First-principles data

* MgMnCu4Zn2 (P4/mmm): AM05 net magnetization 0.0 Bohr magnetons per atom